DFT results

- CdTe (space group Pnnm): r2SCAN+rVV10 density 5.87 g/cm³, cohesive energy 2.38 eV/atom; vs observed: CdTe (F-43m): cohesive energy 96 kcal/mol, or 2.08 eV per atom (four-coordinate structure); CdTe (cubic, F-43m): density 5.85 g/cm³
- Sc2Br3 (space group C2/m): r²SCAN shear modulus 7 GPa, Young's modulus 18 GPa
- BaSrRuNbO6 (space group P63/mmc): r²SCAN density 6.47 g/cm³, energy above competing phases 25 meV/atom, cohesive energy 6.04 eV/atom, states at Fermi level 0.05 per eV per atom
- BaV2OTe2 (space group P4/mmm): r2SCAN+rVV10 density 6.22 g/cm³, energy above competing phases 138 meV/atom, cohesive energy 4.85 eV/atom
- W3SiN6 (space group P21): r²SCAN computed least direct gap 0.66 eV
- MgCdGe2As2P2 (space group C2): HSE computed band gap 1.7 eV
- GeTeSe (space group F-43m): r2SCAN+rVV10 formation energy 0.0 eV per atom
- Sn2GeAs4 (space group C2/m): r2SCAN+rVV10 formation energy 0.0 eV per atom
- Li3CoPt4 (space group I4/mmm): r²SCAN largest atomic moment 2.23 μB, magnetisation 0.00 T, size of the spin polarisation at Fermi level 0.00 %, lead of parallel spins over the best other order -51 meV per magnetic atom
- SrSc2TiS6 (space group P21/c): r²SCAN volume 22 Å³ per atom
- Pt2Si3 (space group P63/mmc): r²SCAN density 9.91 g/cm³, cohesive energy 5.61 eV/atom, states at Fermi level 0.242 per eV per atom
- Mn5Ir3Pd4 (space group P4/mmm): r²SCAN shear modulus 83 GPa, Young's modulus 216 GPa